Simulation summary

Ti₃Mo₅N₈ in Pmm2, uniaxial strain ∥ [001]: +3%
functional: PET-MAD-S 1.6 (machine-learned potential)
cell volume per atom: 10 Å³ per atom

W2N in I41/amd
functional: TPSS
electronic DOS in a window of about ±0.2 eV centered on the Fermi energy: 0.556 states/eV per atom

Lu₂GdFe₇Si₂ in P6₃/mmc
functional: PBE+U
enthalpy of formation: -0.4 eV atom⁻¹

Hf₂Ti₃CN₄ in R3m, under +1.5% shear between [0001] and [11̄00]
functional: revTPSS
calculated E_g: 0.0 eV